## single gas-phase pair of neutral Br and Nb atoms, lowest electronic state found, classical scattering by the repulsive part of the potential, by centre-of-mass energy
scalar-relativistic ωB97M-V results
remark: not checked against measurements
momentum transfer cross-section σ_mt at a collision energy of 100 eV: 4.78 Å²
momentum transfer cross-section σ_mt at a collision energy of 300 eV: 2.96 Å²
momentum transfer cross-section σ_mt at a collision energy of 1000 eV: 1.55 Å²
momentum transfer cross-section σ_mt at a collision energy of 3000 eV: 0.822 Å²

## an isolated pair of neutral Al and I atoms, lowest electronic state found, classical scattering by the repulsive part of the potential, by centre-of-mass energy
scalar-relativistic r²SCAN results
remark: not checked against measurements
momentum transfer cross-section σ_mt at a collision energy of 100 eV: 4.20 Å²
momentum transfer cross-section σ_mt at a collision energy of 300 eV: 2.42 Å²
momentum transfer cross-section σ_mt at a collision energy of 1000 eV: 1.23 Å²
momentum transfer cross-section σ_mt at a collision energy of 3000 eV: 0.577 Å²

## single gas-phase pair of neutral Li and Ni atoms, lowest electronic state found, classical scattering by the repulsive part of the potential, by centre-of-mass energy
scalar-relativistic LDA results
remark: not checked against measurements
momentum transfer cross-section σ_mt at a collision energy of 100 eV: 1.39 Å²
momentum transfer cross-section σ_mt at a collision energy of 300 eV: 0.725 Å²
momentum transfer cross-section σ_mt at a collision energy of 1000 eV: 0.300 Å²
momentum transfer cross-section σ_mt at a collision energy of 3000 eV: 0.116 Å²

## single gas-phase pair of neutral Cl and Ge atoms, lowest electronic state found, classical scattering by the repulsive part of the potential, by centre-of-mass energy
scalar-relativistic r²SCAN results
remark: not checked against measurements
momentum transfer cross-section σ_mt at a collision energy of 100 eV: 3.52 Å²
momentum transfer cross-section σ_mt at a collision energy of 300 eV: 2.03 Å²
momentum transfer cross-section σ_mt at a collision energy of 1000 eV: 1.03 Å²
momentum transfer cross-section σ_mt at a collision energy of 3000 eV: 0.495 Å²

## single gas-phase pair of neutral As and Br atoms, lowest electronic state found, classical scattering by the repulsive part of the potential, by centre-of-mass energy
scalar-relativistic MP2 results
remark: not checked against measurements
momentum transfer cross-section σ_mt at a collision energy of 100 eV: 4.22 Å²
momentum transfer cross-section σ_mt at a collision energy of 300 eV: 2.57 Å²
momentum transfer cross-section σ_mt at a collision energy of 1000 eV: 1.41 Å²

## an isolated pair of neutral S and In atoms, lowest electronic state found, classical scattering by the repulsive part of the potential, by centre-of-mass energy
scalar-relativistic LDA results
remark: not checked against measurements
momentum transfer cross-section σ_mt at a collision energy of 100 eV: 3.94 Å²
momentum transfer cross-section σ_mt at a collision energy of 300 eV: 2.41 Å²
momentum transfer cross-section σ_mt at a collision energy of 1000 eV: 1.28 Å²

## single gas-phase pair of neutral Ga and Ta atoms, lowest electronic state found, classical scattering by the repulsive part of the potential, by centre-of-mass energy
scalar-relativistic CCSD(T) results
remark: not checked against measurements; less sure, as one determinant describes the pair poorly
momentum transfer cross-section σ_mt at a collision energy of 100 eV: 4.49 Å²

## an isolated pair of neutral Na and Ti atoms, lowest electronic state found, classical scattering by the repulsive part of the potential, by centre-of-mass energy
scalar-relativistic PBE0 results
remark: not checked against measurements
momentum transfer cross-section σ_mt at a collision energy of 100 eV: 2.88 Å²
momentum transfer cross-section σ_mt at a collision energy of 300 eV: 1.49 Å²
momentum transfer cross-section σ_mt at a collision energy of 1000 eV: 0.689 Å²
momentum transfer cross-section σ_mt at a collision energy of 3000 eV: 0.299 Å²

## an isolated pair of neutral O and Ne atoms, lowest electronic state found, classical scattering by the repulsive part of the potential, by centre-of-mass energy
scalar-relativistic MP2 results
remark: not checked against measurements
momentum transfer cross-section σ_mt at a collision energy of 100 eV: 1.49 Å²
momentum transfer cross-section σ_mt at a collision energy of 300 eV: 0.816 Å²
momentum transfer cross-section σ_mt at a collision energy of 1000 eV: 0.354 Å²
momentum transfer cross-section σ_mt at a collision energy of 3000 eV: 0.127 Å²

## single gas-phase pair of neutral Lu and Pt atoms, lowest electronic state found, classical scattering by the repulsive part of the potential, by centre-of-mass energy
scalar-relativistic r²SCAN results
remark: not checked against measurements
momentum transfer cross-section σ_mt at a collision energy of 100 eV: 5.11 Å²
momentum transfer cross-section σ_mt at a collision energy of 300 eV: 3.50 Å²
momentum transfer cross-section σ_mt at a collision energy of 1000 eV: 2.14 Å²
momentum transfer cross-section σ_mt at a collision energy of 3000 eV: 1.27 Å²

## an isolated pair of neutral B and C atoms, lowest electronic state found, classical scattering by the repulsive part of the potential, by centre-of-mass energy
scalar-relativistic Hartree-Fock results
remark: not checked against measurements
momentum transfer cross-section σ_mt at a collision energy of 100 eV: 1.08 Å²
momentum transfer cross-section σ_mt at a collision energy of 300 eV: 0.455 Å²
momentum transfer cross-section σ_mt at a collision energy of 1000 eV: 0.157 Å²
momentum transfer cross-section σ_mt at a collision energy of 3000 eV: 0.0471 Å²

## single gas-phase pair of neutral C and Cu atoms, lowest electronic state found, classical scattering by the repulsive part of the potential, by centre-of-mass energy
scalar-relativistic LDA results
remark: not checked against measurements
momentum transfer cross-section σ_mt at a collision energy of 100 eV: 1.85 Å²
momentum transfer cross-section σ_mt at a collision energy of 300 eV: 1.07 Å²
momentum transfer cross-section σ_mt at a collision energy of 1000 eV: 0.517 Å²
momentum transfer cross-section σ_mt at a collision energy of 3000 eV: 0.213 Å²

## single gas-phase pair of neutral K and Rb atoms, lowest electronic state found, classical scattering by the repulsive part of the potential, by centre-of-mass energy
scalar-relativistic PBE0 results
remark: not checked against measurements
momentum transfer cross-section σ_mt at a collision energy of 100 eV: 4.59 Å²
momentum transfer cross-section σ_mt at a collision energy of 300 eV: 2.58 Å²
momentum transfer cross-section σ_mt at a collision energy of 1000 eV: 1.22 Å²
momentum transfer cross-section σ_mt at a collision energy of 3000 eV: 0.584 Å²

## single gas-phase pair of neutral Rh and Pt atoms, lowest electronic state found, classical scattering by the repulsive part of the potential, by centre-of-mass energy
scalar-relativistic LDA results
remark: not checked against measurements
momentum transfer cross-section σ_mt at a collision energy of 100 eV: 5.01 Å²
momentum transfer cross-section σ_mt at a collision energy of 300 eV: 3.38 Å²
momentum transfer cross-section σ_mt at a collision energy of 1000 eV: 2.02 Å²
momentum transfer cross-section σ_mt at a collision energy of 3000 eV: 1.15 Å²

## single gas-phase pair of neutral Cu and Kr atoms, lowest electronic state found, classical scattering by the repulsive part of the potential, by centre-of-mass energy
scalar-relativistic PBE0 results
remark: not checked against measurements
momentum transfer cross-section σ_mt at a collision energy of 100 eV: 3.78 Å²
momentum transfer cross-section σ_mt at a collision energy of 300 eV: 2.37 Å²
momentum transfer cross-section σ_mt at a collision energy of 1000 eV: 1.35 Å²
momentum transfer cross-section σ_mt at a collision energy of 3000 eV: 0.692 Å²

## an isolated pair of neutral In and Lu atoms, lowest electronic state found, classical scattering by the repulsive part of the potential, by centre-of-mass energy
scalar-relativistic LDA results
remark: not checked against measurements
momentum transfer cross-section σ_mt at a collision energy of 100 eV: 5.35 Å²
momentum transfer cross-section σ_mt at a collision energy of 300 eV: 3.42 Å²
momentum transfer cross-section σ_mt at a collision energy of 1000 eV: 1.98 Å²
momentum transfer cross-section σ_mt at a collision energy of 3000 eV: 1.12 Å²